compound & space group & case & method & remark & equilibrium activation energy of diffusion by Ni vacancies, from its most stable site (Ni-rich) [eV] & equilibrium activation energy of diffusion by Al vacancies, from its most stable site (Ni-rich) [eV] & equilibrium activation energy of diffusion by Ni vacancies, from its most stable site (Al-rich) [eV] & equilibrium activation energy of diffusion by Al vacancies, from its most stable site (Al-rich) [eV] \\
\hline
Ni2Al3 & P-3m1 & dissolved Ru, rich limits set by the pure elements or spontaneous vacancies, ignoring other compounds & RPBE on r2SCAN geometries & the same calculation in r2SCAN missed its lab check; this route is in doubt & 4.31 & 3.17 & 2.82 & 6.64 \\